DFT results

Q: What does harmonic transition-state theory on rev-vdW-DF2 give for the surface reaction CH3CH2I(ads) → CH2CH2I(ads) + H(ads) on Cp-covered Ru(0001) (1.9 Cp nm⁻²) (simulation cell of 1.59 nm² in the surface plane) (remark: this method missed its lab check on clean surfaces' barriers; any barrier to entering the layer is left out; the saddle is mainly another motion than the bond's breaking; may be too fast, as any rise to the separated fragments isn't counted; a reactant or product has no intact minimum; further bonds break past the saddle)?
A: The log₁₀ of the reaction probability per gas-surface collision at 300 °C, without blocking by the layer is 0.0.

Q: What does harmonic transition-state theory on RPBE//rev-vdW-DF2 give for the reaction Mo(PhEt)2* → Mo(PhEt)* + PhEt* on Mo(110) precovered with 4.6 NH per nm² (1.75 nm² cell, PhEt: ethylbenzene) (remark: the path may rise further; any barrier to entering the layer is left out; only an estimate, as no saddle converged; may be too fast, as any rise to the separated fragments isn't counted)?
A: The log₁₀ of the reaction probability per gas-surface collision at 300 °C, without blocking by the layer is -26.7.